With PBEsol, we obtain for delafossite ScCuO2 in R-3m (+3% biaxial strain in the (10-10) plane) an energy difference ΔE with respect to the unstrained lattice of 21.89 meV atom⁻¹ and an average in-plane stress (tensile positive) of 9.120 GPa.

With PBEsol, we obtain for 2H-NbLiS2 (ε_[0001] = -1%, uniaxial) an energy difference ΔE with respect to the unstrained lattice of 0.739 meV atom⁻¹ and a σ (uniaxial, tension positive) of -1.269 GPa.

With vdW-DF-C09, we obtain for NaPF6 in Fm-3m ((001)-plane biaxial strain: +4.5%, cell clamped out of plane) an energy difference ΔE with respect to the unstrained lattice of 14.06 meV atom⁻¹ and an average in-plane stress (tensile positive) of 2.962 GPa.

Calculations on Mg3ZnO4 in I4/mmm (+3.6% biaxial strain in the (001) plane) with rigid-ion Morse (force field) yield an energy difference ΔE with respect to the unstrained lattice of 21.21 meV atom⁻¹ and an average in-plane stress (tensile positive) of 9.111 GPa.

Calculations on Zn2STe in P3m1 (-3% (0001) biaxial strain) with Stillinger-Weber (force field) yield an energy difference ΔE with respect to the unstrained lattice of 32.05 meV atom⁻¹ and an average in-plane stress (tensile positive) of -7.415 GPa.

Calculations on zinc-blende CdTe in F-43m (-1.2% biaxial strain in the (001) plane) with Stillinger-Weber (force field) yield an energy difference ΔE with respect to the unstrained lattice of 1.961 meV atom⁻¹ and an average in-plane stress (tensile positive) of -0.779 GPa.

Calculations on SiSn in P-6m2 (+0.75% (0001) biaxial strain) with PET-OMat-S (machine-learned potential) yield an energy difference ΔE with respect to the unstrained lattice of 1.236 meV atom⁻¹ and an average in-plane stress (tensile positive) of 0.943 GPa.

With PBEsol, we obtain for NaSbF6 in Fm-3m (ε_[111] = +1.5%, uniaxial) an energy difference ΔE with respect to the unstrained lattice of -0.031 meV atom⁻¹ and a σ (uniaxial, tension positive) of 0.096 GPa.

With PW91, we obtain for LiBO2 in I-42d (-0.75% (001) biaxial strain) an energy difference ΔE with respect to the unstrained lattice of 0.682 meV atom⁻¹ and an average in-plane stress (tensile positive) of -1.706 GPa.

With r²SCAN, we obtain for rock-salt ScN in Fm-3m (+2.25% biaxial strain in the (001) plane, other dimensions held) an energy difference ΔE with respect to the unstrained lattice of 17.54 meV atom⁻¹ and an average in-plane stress (tensile positive) of 10.30 GPa.

With GFN1-xTB (tight binding), we obtain for SiGe in P-6m2 (+2.4% biaxial strain in the (0001) plane) an energy difference ΔE with respect to the unstrained lattice of 12.68 meV atom⁻¹ and an average in-plane stress (tensile positive) of 3.472 GPa.

With SevenNet-l3i5 (machine-learned potential), we obtain for purple plague (Al2Au) in Fm-3m (+2% (001) biaxial strain) an energy difference ΔE with respect to the unstrained lattice of 3.683 meV atom⁻¹ and an average in-plane stress (tensile positive) of 1.609 GPa.

Calculations on Ag2Na in Fd-3m (+1.5% (001) biaxial strain) with MACE-MPA-0 (machine-learned potential) yield an energy difference ΔE with respect to the unstrained lattice of 1.709 meV atom⁻¹ and an average in-plane stress (tensile positive) of 0.810 GPa.

With PET-OMat-S (machine-learned potential), we obtain for AlH3 in R-3c (+0.75% biaxial strain in the (0001) plane) an energy difference ΔE with respect to the unstrained lattice of 0.156 meV atom⁻¹ and an average in-plane stress (tensile positive) of 0.355 GPa.

Calculations on GaBAs2 in P-4m2 ([110] axis strained by -3.6%, remaining dimensions unchanged) with PET-MAD-S 1.6 (machine-learned potential) yield an energy difference ΔE with respect to the unstrained lattice of 12.07 meV atom⁻¹ and a σ (uniaxial, tension positive) of -5.997 GPa.

Calculations on cubic diamond (C) (-0.8% (001) biaxial strain) with PET-OMat-S (machine-learned potential) yield an energy difference ΔE with respect to the unstrained lattice of 2.688 meV atom⁻¹ and an average in-plane stress (tensile positive) of -9.316 GPa.

Calculations on zinc blende GaAs in F-43m (ε_[110] = -2.4%, uniaxial) with rSCAN yield an energy difference ΔE with respect to the unstrained lattice of 5.343 meV atom⁻¹ and a σ (uniaxial, tension positive) of -3.127 GPa.

With PET-OMat-S (machine-learned potential), we obtain for B2 AgLi (+2% (110) biaxial strain) an energy difference ΔE with respect to the unstrained lattice of 2.781 meV atom⁻¹ and an average in-plane stress (tensile positive) of 1.334 GPa.

With PBE, we obtain for PbTiO3 in P4mm (+1.5% biaxial strain in the (001) plane) (remark: doubtful: it relaxed to a cell whose proportions differ from the given one's by over 8%) an energy difference ΔE with respect to the unstrained lattice of 2.976 meV atom⁻¹ and an average in-plane stress (tensile positive) of 2.197 GPa.

Calculations on periclase (MgO) ((110)-plane biaxial strain: +2%, cell clamped out of plane) with rigid-ion Morse (force field) yield an energy difference ΔE with respect to the unstrained lattice of 9.095 meV atom⁻¹ and an average in-plane stress (tensile positive) of 7.283 GPa.

Calculations on Mo in Im-3m (+3% shear strain between [001] and [110]) with PBE (remark: doubtful) yield an energy difference ΔE with respect to the unstrained lattice of 4.824 meV atom⁻¹.

With r2SCAN+rVV10, we obtain for cubic BaF2 in Fm-3m (-3% (111) biaxial strain) an energy difference ΔE with respect to the unstrained lattice of 13.21 meV atom⁻¹ and an average in-plane stress (tensile positive) of -3.425 GPa.

With r²SCAN, we obtain for BN in F-43m (ε_[001] = +1.2%, uniaxial) an energy difference ΔE with respect to the unstrained lattice of 1.888 meV atom⁻¹ and a σ (uniaxial, tension positive) of 9.101 GPa.

Calculations on rhombohedral Al4C3 in R-3m (+2.4% uniaxial strain along [0001], other dimensions held) with PBEsol yield an energy difference ΔE with respect to the unstrained lattice of 7.037 meV atom⁻¹ and a σ (uniaxial, tension positive) of 8.171 GPa.

Calculations on antifluorite Na2O (ε_[001] = -3%, uniaxial) with PET-OMAD-S (machine-learned potential) yield an energy difference ΔE with respect to the unstrained lattice of 3.935 meV atom⁻¹ and a σ (uniaxial, tension positive) of -2.993 GPa.

With SevenNet-0 (machine-learned potential), we obtain for InNaO2 in R-3m (ε_[0001] = -1.5%, uniaxial) an energy difference ΔE with respect to the unstrained lattice of 1.181 meV atom⁻¹ and a σ (uniaxial, tension positive) of -1.950 GPa.

Calculations on B2NAs in P-4m2 (+2% biaxial strain in the (001) plane) with r²SCAN yield an energy difference ΔE with respect to the unstrained lattice of 10.06 meV atom⁻¹ and an average in-plane stress (tensile positive) of 8.372 GPa.

With PET-MAD-S 1.6 (machine-learned potential), we obtain for GaBP2 in R3m (+4.5% uniaxial strain along [11-20], other dimensions held) an energy difference ΔE with respect to the unstrained lattice of 19.11 meV atom⁻¹ and a σ (uniaxial, tension positive) of 8.316 GPa.

Calculations on CdBeSSe in P3m1 ((0001)-plane biaxial strain: -3.6%, cell clamped out of plane) with PBEsol yield an energy difference ΔE with respect to the unstrained lattice of 23.97 meV atom⁻¹ and an average in-plane stress (tensile positive) of -5.378 GPa.

Calculations on CaLi2GeO4 in I-42m (+3% (001) biaxial strain) with PBEsol+D3 yield an energy difference ΔE with respect to the unstrained lattice of 10.40 meV atom⁻¹ and an average in-plane stress (tensile positive) of 5.040 GPa.

With GFN1-xTB (tight binding), we obtain for AlGa2As3 in I-4m2 (ε_[100] = +1.5%, uniaxial) an energy difference ΔE with respect to the unstrained lattice of 1.163 meV atom⁻¹ and a σ (uniaxial, tension positive) of 1.044 GPa.

With PET-OMAD-S+D3(BJ) (machine-learned potential), we obtain for zinc blende ZnO (+1% (001) biaxial strain) an energy difference ΔE with respect to the unstrained lattice of 0.706 meV atom⁻¹ and an average in-plane stress (tensile positive) of 0.931 GPa.